Cu2CoSnSe4 (copper cobalt tin selenide) [Fmm2, #42], -3% uniaxial strain along [001]; DFT (PBEsol); magnetic moment: 0.00 μB/atom
Fe4N [Pm-3m]; DFT (PBEsol); magnetic moment: 1.58 μB/atom; vs experimental value: saturation moment per atom 1.8 μB (approximate, magnetometer)
RuAg [Cmmm, #65]; DFT (PBE); magnetic moment: 0.35 μB/atom
MnTlNiO4 [Imma, #74]; PBE+U; magnetic moment: 0.28 μB/atom
KFe2Sb2 [I4/mmm], on the lattice of KFe2As2; SCAN; magnetic moment: 0.64 μB/atom
SrCaFeNbO6 [F-43m, #216]; DFT (PBEsol); magnetic moment: 0.10 μB/atom
MnZn4 [Im-3m], +2% uniaxial strain along [001], other dimensions held; DFT (PBE) (remark: not the ground state); magnetic moment: 0.00 μB/atom
Li4TaFe3O8 [P2, #3]; r2SCAN meta-GGA; magnetic moment: 0.31 μB/atom
Rb2KMn3F9 [P63/mmc]; r2SCAN meta-GGA; magnetic moment: 0.00 μB/atom
MnFe3 [P4/mmm, #123], +3% biaxial strain in the (100) plane; r2SCAN meta-GGA; magnetic moment: 1.90 μB/atom
Sr2FeNbO6 [P4/mmm]; DFT (PBE) (remark: not the ground state); magnetic moment: 0.38 μB/atom
Rb2FeV2O7 [P-42_1m, #113]; PBE+U; magnetic moment: 0.33 μB/atom
Cr5Ag7O12 [C2, #5]; r2SCAN meta-GGA; magnetic moment: 0.62 μB/atom
Cu2Sc3GaO8 [R-3m, #166], +1.5% biaxial strain in the (11-20) plane; r2SCAN meta-GGA; magnetic moment: 0.14 μB/atom
TiNbO4 [R-3m, #166]; revPBE; magnetic moment: 0.17 μB/atom
Fe3Co4PtPd4 [Pmm2, #25], on the lattice of Fe3Co4PtNi4; r2SCAN meta-GGA; magnetic moment: 1.43 μB/atom
LaFeSe3 [Pm-3m, #221]; DFT-LDA; magnetic moment: 0.50 μB/atom
CoNi3 [Cmmm, #65], +2% biaxial strain in the (001) plane, other dimensions held; DFT (PBEsol); magnetic moment: 0.93 μB/atom; vs experimental value: unstrained Co0.25Ni0.75 (alloy, Fm-3m): saturation moment per atom 0.89 μB
Fe2CoAu [P4/mmm], -1.5% biaxial strain in the (110) plane; DFT (PBE); magnetic moment: 1.80 μB/atom
Li2MoFe3O8 [Cmc2_1, #36]; PBE+U; magnetic moment: 0.29 μB/atom
YVO3 [Imma, #74]; DFT (PBE); magnetic moment: 0.40 μB/atom
CoPd2Au2Cu [Pm], +2% biaxial strain in the (001) plane, other dimensions held; DFT (PBEsol); magnetic moment: 0.39 μB/atom
Li2NiZrO4 [C2/m]; PW91; magnetic moment: 0.25 μB/atom
KMnH3 [Pm-3m], spins alternating (110) planes; DFT (PBEsol); magnetic moment: 0.00 μB/atom